formula & space group & system & functional & result \\
\hline
Sc5Bi3O4S8 & Imm2 & - & rev-vdW-DF2 & atomic volume 19 Å3/atom \\
CaMg$_{5}$Sc$_{4}$ & P4/mmm & neutral magnesium monovacancy (V$_\text{Mg}$) (site 2 of 3), 40-atom supercell, referenced to the pure elements & PET-MAD-S 1.6 (machine-learned potential) & E$_{f}$ 1.3 eV \\
Hf$_{2}$S$_{2}$SeTe & P1 & - & HSE06+D3(BJ) & average DOS within approximately ±0.4 eV of the Fermi level 0.106 states/eV per atom \\
In$_{3}$Al$_{2}$As$_{4}$Sb & C2 & substitutional zinc on the aluminum site (Zn$_\text{Al}$) (next to 4 As), 1-in-6 replacement & r2SCAN meta-GGA & ΔE$_{sub}$ 1.0 eV \\
(110) Mg$_{2}$NbPd$_{3}$ surface & P4/mmm & 6.2 Å thick layer & DFT (PBEsol) & surface energy γ 1.6 J/m² \\
AuGaTe$_{2}$ & P1 & substitutional silicon on the gallium site (Si$_\text{Ga}$) (next to 1 Au and 4 Te), 1-in-8 replacement & optB88-vdW & calculated energy separation between the highest filled and lowest empty states 0.000 eV \\
cubic inverse perovskite Ca$_{3}$GeO & - & substitutional sulfur on the oxygen site (S$_\text{O}$), 1-in-8 replacement & AM05 & calculated energy separation between the highest filled and lowest empty states 0.000 eV \\
SrCaGe & P4/nmm & substitutional yttrium on the calcium site (Y$_\text{Ca}$), 1-in-8 replacement & DFT (PBEsol) & ΔE$_{sub}$ 0.1 eV \\
Cs$_{2}$ZnSi & Cmcm & neutral copper interstitial (Cu$_\text{i}$), 32-atom simulation cell & PBEsol+D3(BJ) & total magnetic moment per cell 0.994 μB; highest spin magnetic moment among all atomic sites 0.097 μB \\
TaNb$_{2}$Cd$_{2}$ & I4/mmm & - & MS-PBEl & average DOS within approximately ±0.4 eV of the Fermi level 0.631 states/eV per atom \\
Pt$_{2}$PdNi$_{3}$ & C2 & substitutional gallium on the nickel site (Ga$_\text{Ni}$) (site 3 of 3), 1-in-18 replacement & r2SCAN meta-GGA & average DOS within approximately ±0.4 eV of the Fermi level 0.915 states/eV per atom; spin polarization ratio near the Fermi energy -57.40 %; total magnetic moment per cell 19.57 μB; highest spin magnetic moment among all atomic sites 1.001 μB \\
TiRh2 & Pnma & (010) surface, 8.2 Å film & DFT (PBEsol) & electron work function 4.5 eV \\
TiTa$_{2}$Mo$_{5}$ & I4/mmm & - & BEEF-vdW & average DOS within approximately ±0.4 eV of the Fermi level 0.821 states/eV per atom \\
(100) BaAg$_{2}$HfSe$_{4}$ surface & I222 & 10.0 Å thick layer & DFT-LDA & electron affinity (EA) 5.2 eV \\
CaNiPN & P4/nmm & (100) surface, 9.0 Å film & HSEsol & electron work function 3.3 eV \\
HfNb$_{2}$Si$_{2}$ & - & thin (100)-oriented layer, thickness: approx. 10 Å, indexing: ordered cell, substitution: Zr for outermost Nb & HSE06 hybrid DFT & average DOS within approximately ±0.2 eV of the Fermi level 0.440 states/eV per atom \\